DFT results

crystal & space group & system & functional & net spin on all the C atoms [electrons] & net spin on all the Si atoms [electrons] & net spin on all the V atoms [electrons] \\
\hline
4H-SiC & P63mc & vanadium (V, which isn't a vacancy) on Si's site next to a vacancy of C, 4H polytype, charge +1, spin 1, on the hexagonal site of C and the hexagonal site of Si, about C3v symmetry & PBEsol on HSE06 geometries & 0.17 & 0.34 & 1.49 \\